Computed values

gas-phase dissociative electron attachment e⁻ + Y(OH)(OEt)2 → Y(OH)(OEt) + OEt⁻
functional: PBE0-D3(BJ)//ωB97X-D3(BJ)
remark: not checked against measurements
thermochemical threshold Eth(0 K): 3.01 eV

gas-phase dissociative ionization e⁻ + CoCp(SMe2) → Co(SMe2)⁺ + Cp + 2 e⁻
functional: ωB97M-V//ωB97X-D3(BJ)
remark: not checked against measurements
thermochemical threshold Eth(0 K): 9.28 eV

gas-phase dissociative electron attachment e⁻ + Ru(vtms)(CO)3 → Ru(CO)3⁻ + SiMe3(vinyl), vtms: vinyltrimethylsilane
functional: r²SCAN-D4//ωB97X-D3(BJ)
remark: not checked against measurements
thermochemical threshold Eth(0 K): -0.23 eV

the gas-phase dissociative electron attachment e⁻ + Mn(SiH3)(CO)4 → Mn(CO)4⁻ + SiH3
functional: B2GP-PLYP-D3(BJ)//ωB97X-D3(BJ)
remark: not checked against measurements
thermochemical threshold Eth(0 K): -0.52 eV

gas-phase dissociative ionization e⁻ + Co(CO)2(NO)(SMe2) → Co(CO)2(SMe2) + NO⁺ + 2 e⁻
functional: r²SCAN-D4//ωB97X-D3(BJ)
remark: not checked against measurements
thermochemical threshold Eth(0 K): 12.10 eV

gas-phase dissociative electron attachment e⁻ + Si(OMe)3(Me-amd) → Si(OMe)3 + Me-amd⁻, Me-amd: N,N'-dimethylacetamidinato
functional: r²SCAN-D4//ωB97X-D3(BJ)
remark: not checked against measurements
thermochemical threshold Eth(0 K): 2.47 eV

the gas-phase ion-pair formation e⁻ + SeH(NiPr2) → Se(NiPr2)⁺ + H⁻ + e⁻
functional: r²SCAN-D4//ωB97X-D3(BJ)
remark: not checked against measurements
thermochemical threshold Eth(0 K): 9.10 eV

gas-phase dissociative ionization e⁻ + Hf(OMe)4(SMe2) → Hf(OMe)4⁺ + Me2S + 2 e⁻
functional: r²SCAN-D4//ωB97X-D3(BJ)
remark: not checked against measurements
thermochemical threshold Eth(0 K): 9.18 eV